First-principles data

Formula & Symmetry & System & Method & Remark & Result & lab value \\
\hline
MgLu$_2$Zn & P4/mmm, No. 123 & - & HSE & - & min. optical phonon freq. at Γ (imag. as negative) 78.28 cm⁻¹ & - \\
CaYPt$_2$ & P4/mmm, No. 123 & +0.75% uniaxial strain along [001] & r²SCAN & - & min. optical phonon freq. at Γ (imag. as negative) 70.72 cm⁻¹ & - \\
Ti$_2$VSi$_2$ & P4/mbm, No. 127 & -0.5% uniaxial strain along [110] & GGA-PBEsol & - & min. optical phonon freq. at Γ (imag. as negative) 139.7 cm⁻¹ & - \\
Fr2KBiH2F4 & I4/mmm & - & PET-MAD-S 1.6 (machine-learned potential) & - & min. optical phonon freq. at Γ (imag. as negative) 22.40 cm⁻¹ & - \\
MgZn$_3$Se$_4$ & P-43m, No. 215 & - & vdW-DF3-opt2 & - & min. optical phonon freq. at Γ (imag. as negative) 63.83 cm⁻¹ & - \\
1T-NbSe$_2$ & P-3m1, No. 164 & at 4 GPa & BEEF-vdW & - & min. optical phonon freq. at Γ (imag. as negative) 150.1 cm⁻¹ & - \\
hexagonal ordered Ba0.5Ca0.5O & P63/mmc, hexagonal & - & r²SCAN & - & min. optical phonon freq. at Γ (imag. as negative) 68.43 cm⁻¹; average ε$_∞$ 3.973; directionally averaged long-wavelength refractive index 1.993; Δn (n$_e$ − n$_o$) 0.008 & - \\
SrCu2O3 & Pmmn & -0.5% uniaxial strain along [001] & GGA-PBEsol & - & min. optical phonon freq. at Γ (imag. as negative) 31.93 cm⁻¹ & - \\
Cd3Hg2Zn3S8 & P3m1 & -1% biaxial strain in the (0001) plane & GGA-PBEsol & - & min. optical phonon freq. at Γ (imag. as negative) 17.47 cm⁻¹ & - \\
IrZnIn$_2$ & P6$_3$/mmc, No. 194 & - & PET-OMAD-S (machine-learned potential) & - & min. optical phonon freq. at Γ (imag. as negative) 58.45 cm⁻¹ & - \\
CdZnSn$_2$As$_4$ & I-4, No. 82 & at 1.5 GPa & MACE-MPA-0 (machine-learned potential) & - & min. optical phonon freq. at Γ (imag. as negative) 43.21 cm⁻¹ & - \\
LaPtGe3 & I4mm & - & MACE-MPA-0 (machine-learned potential) & - & min. optical phonon freq. at Γ (imag. as negative) 69.65 cm⁻¹ & - \\
La2Hf2O7 & Fd-3m & on the lattice of Lu2Hf2O7 & GGA-PBEsol & - & min. optical phonon freq. at Γ (imag. as negative) 68.67 cm⁻¹; average ε$_∞$ 4.824; directionally averaged long-wavelength refractive index 2.196; Δn (n$_e$ − n$_o$) 0.000 & - \\
BaSrZnB$_2$O$_6$ & Cm, No. 8 & - & r²SCAN & - & min. optical phonon freq. at Γ (imag. as negative) 93.28 cm⁻¹; average ε$_∞$ 3.298; directionally averaged long-wavelength refractive index 1.816 & - \\
Co2RuSn & Fm-3m & - & GGA-PBEsol & - & min. optical phonon freq. at Γ (imag. as negative) 165.6 cm⁻¹ & - \\
RbKNaSb & P6$_3$mc, No. 186 & - & PET-OMAD-S (machine-learned potential) & - & min. optical phonon freq. at Γ (imag. as negative) 36.18 cm⁻¹ & - \\
WNi3In2 & P4/mmm & - & SevenNet-0 (machine-learned potential) & doubtful: it relaxed to a cell whose proportions differ from the given one's by over 8% & min. optical phonon freq. at Γ (imag. as negative) 63.48 cm⁻¹ & - \\
Ti$_5$Pd & P4/mmm, No. 123 & - & PET-OMAD-S (machine-learned potential) & doubtful: it relaxed to a cell whose proportions differ from the given one's by over 8% & min. optical phonon freq. at Γ (imag. as negative) 100.3 cm⁻¹ & - \\
cubic CaNbO$_3$ & - & - & r²SCAN & - & min. optical phonon freq. at Γ (imag. as negative) -84.77 cm⁻¹ & - \\
La$_2$PdCu & P4/mmm, No. 123 & - & optB88-vdW & - & min. optical phonon freq. at Γ (imag. as negative) 47.90 cm⁻¹ & - \\
Mo$_3$S$_3$Se$_2$Te & P3m1, No. 156 & +0.8% uniaxial strain along [1-100] & r²SCAN+D3(BJ) & - & min. optical phonon freq. at Γ (imag. as negative) 21.18 cm⁻¹ & - \\
BeCd$_2$Zn$_2$Te$_5$ & R3m, No. 160 & - & GGA-PBEsol & - & min. optical phonon freq. at Γ (imag. as negative) 22.97 cm⁻¹ & - \\
KAu2SbSe4 & I-42m & - & PET-OMat-S (machine-learned potential) & - & min. optical phonon freq. at Γ (imag. as negative) -41.78 cm⁻¹ & - \\
SnSi$_3$Ge$_6$ & Cm, No. 8 & +2.25% shear strain between [010] and [100] & r²SCAN & - & min. optical phonon freq. at Γ (imag. as negative) 70.12 cm⁻¹ & - \\
CuNiSi$_4$ & R-3m, No. 166 & - & HSE & - & min. optical phonon freq. at Γ (imag. as negative) 82.26 cm⁻¹ & - \\
KRbSb2S4 & C2, No. 5 & +1.6% biaxial strain in the (001) plane, other dimensions held & GGA-PBEsol & - & min. optical phonon freq. at Γ (imag. as negative) 43.08 cm⁻¹ & - \\
Ga$_3$BP$_3$Bi & Amm2, No. 38 & - & r²SCAN & - & min. optical phonon freq. at Γ (imag. as negative) 67.56 cm⁻¹ & - \\
In$_4$AlAs$_5$ & R3m, No. 160 & - & PET-OMAD-S (machine-learned potential) & - & min. optical phonon freq. at Γ (imag. as negative) 31.18 cm⁻¹ & - \\
HgSnBiP & I212121 & on the lattice of HgSnBiAs & r²SCAN & - & min. optical phonon freq. at Γ (imag. as negative) 14.31 cm⁻¹ & - \\
In2BiSbSe4 & P2/m & - & r²SCAN & - & min. optical phonon freq. at Γ (imag. as negative) -45.78 cm⁻¹ & - \\
CaO$_2$ & Pna2$_1$, No. 33 & -1% biaxial strain in the (001) plane & r²SCAN & - & min. optical phonon freq. at Γ (imag. as negative) 138.1 cm⁻¹; average ε$_∞$ 3.224; directionally averaged long-wavelength refractive index 1.796 & unstrained CaO2 (tetragonal, I4/mmm): refractive index = 1.895 (at 589 nm) \\
Ba$_3$CdN$_2$O & P4/mmm, No. 123 & on the lattice of Ba3CoN2O & SevenNet-0 (machine-learned potential) & - & min. optical phonon freq. at Γ (imag. as negative) 52.84 cm⁻¹ & - \\